Calculated properties

Calculations on an isolated sheet of ZrHf2S2Se4 with r²SCAN yield an a-axis length of 3.746 Å, a lattice constant b of 19.45 Å and a distance between the outermost atomic planes of 3.174 Å.
With r²SCAN, we obtain for ScFe2SnO6 in R3 an a-axis length of 5.244 Å and a lattice parameter c of 14.04 Å.
Calculations on In4N2PAs in P-42m with r²SCAN yield an a-axis length of 5.510 Å and a lattice parameter c of 5.479 Å.
Calculations on B_C in Mo2CaGe2C in P4/mmm, no. 123 (1 in 4) with r²SCAN yield an a-axis length of 4.219 Å, a lattice parameter c of 5.645 Å, an average distance from the dopant site to its 4 nearest neighbors of 2.175 Å and a relative change in volume per atom of 0.885 %.
Calculations on Al2ZnCu2 in P2/c, no. 13 with r²SCAN yield an a-axis length of 4.075 Å, a lattice constant b of 8.634 Å and a lattice parameter c of 5.769 Å.
With r²SCAN, we obtain for AlSb in F-43m an a-axis length of 6.177 Å, a volumetric mass density of 4.191 g/cm^3, an avg. NN distance r_NN of 2.675 Å and an average distance from Sb to its 4 nearest neighbors of 2.675 Å. Measurements on AlSb (F-43m) find a = 6.14 Å (300 K) and a density of 4.2 g/cm³ (zincblende).
With r²SCAN, we obtain for Sn_Fe (next to 8 Fe) in gupeiite (Fe3Si) (1 in 24) an a-axis length of 5.679 Å, an average distance from the dopant site to its 8 nearest neighbors of 2.488 Å and a relative change in volume per atom of 2.944 %.
Calculations on cubic AlF3 with HSE06 yield an a-axis length of 3.601 Å.
With r²SCAN, we obtain for Au_Ir in IrLaCaSr2 in P4/mmm, no. 123 (1 in 6) an a-axis length of 6.092 Å, a lattice parameter c of 5.569 Å, an average distance from the dopant site to its 6 nearest neighbors of 3.081 Å and a relative change in volume per atom of 2.037 %.
Calculations on AgS2 in Cc, no. 9 with r²SCAN yield an a-axis length of 6.386 Å, a lattice constant b of 11.12 Å and a lattice parameter c of 7.863 Å.
Calculations on As_Te (site 6 of 7) in W4STe7 in Pm, no. 6 (1 in 14) with r2SCAN+rVV10 yield an a-axis length of 6.029 Å, a lattice constant b of 3.479 Å, a lattice parameter c of 13.97 Å, an average distance from the dopant site to its 3 nearest neighbors of 2.558 Å and a relative change in volume per atom of -1.641 %.
Calculations on Sn_Si in W2Si in I4/mcm, no. 140 (1 in 8) with r²SCAN yield an a-axis length of 6.002 Å, a lattice parameter c of 4.946 Å, an average distance from the dopant site to its 10 nearest neighbors of 2.656 Å and a relative change in volume per atom of 3.025 %.
With r2SCAN+rVV10, we obtain for Mo3ZrS6Te2 in P3m1, no. 156 an a-axis length of 3.363 Å and a lattice parameter c of 25.46 Å.
With r2SCAN+D3(BJ), we obtain for Ti_Ta in 1T-TaS2 (1 in 9) an a-axis length of 3.367 Å, a lattice parameter c of 5.905 Å, an average distance from the dopant site to its 6 nearest neighbors of 2.439 Å and a relative change in volume per atom of -0.052 %.
Calculations on Br_Cl (site 1 of 2) in ReRb2FCl5 in I4mm, no. 107 (1 in 20) with HSE06 yield an a-axis length of 7.188 Å, a lattice parameter c of 10.06 Å, a ⟨d_NN⟩ at the dopant site of 2.506 Å and a relative change in volume per atom of 0.996 %.
With r²SCAN, we obtain for Ge5Si in P2/m, no. 10 an a-axis length of 6.892 Å, a lattice constant b of 3.983 Å and a lattice parameter c of 9.748 Å.